{"compound": "α-cristobalite SiO2(101) with 4.9 single silanols per nm²", "system": "reaction O-SiMe2(NMe2)* + MeOH → O-SiMe2(OMe)* + HNMe2 (co-reactant's ligand exchange; following O-H* + SiMe2(NMe2)2 → O-SiMe2(NMe2)* + HNMe2; the grafted Si is bonded to one O of the surface), 1.63 nm² cell", "method": "r²SCAN+rVV10", "remark": "this method missed its lab check on barriers; a higher saddle may lie on the way", "activation barrier (from the adsorbed state) [eV]": 1.19, "transition-state energy (relative to the separated reactants) [eV]": 0.38}